Calculated properties

Formula, System, Method, Remark, Result
reaction Rh(CH2CHCHCH2)(Cp)* → Rh(Cp)* + CH2CHCHCH2* on Rh(111) precovered with 5.7 NH per nm², supercell area of 1.57 nm², optB88-vdW//rev-vdW-DF2, "the same calculation in rev-vdW-DF2 missed its lab check on clean surfaces' barriers; an adsorbate's ring lies on the surface, and has nearly left its metal; an adsorbed state may be short-lived; the barrier may be too high, as the path starts above the reactants' lowest state; the saddle has no imaginary mode on a rigid slab; DFT didn't follow the whole path", "forward barrier E_a,fwd, referenced to the adsorbed reactant 0.83 eV"
reaction Ir(Me-amd)(CO)2* → Ir(CO)2* + Me-amd* on Ir(111) precovered with 6.2 CH3 per nm², "1.61 nm² cell, Me-amd: N,N'-dimethylacetamidinate", optB88-vdW//rev-vdW-DF2, the same calculation in rev-vdW-DF2 missed its lab check on clean surfaces' barriers; a lower path may have been missed; the saddle is mainly another motion than the bond's breaking, "forward barrier E_a,fwd, referenced to the adsorbed reactant 1.36 eV; apparent activation barrier, referenced to the gas-phase reactant -0.44 eV"
the reaction HCOOH* → HCO* + OH* on Ru(10-15) precovered with 1.8 (Cp) per nm², 1.69 nm² cell, RPBE//rev-vdW-DF2, -, "forward barrier E_a,fwd, referenced to the adsorbed reactant 0.60 eV; reverse E_a relative to isolated adsorbed products 1.09 eV"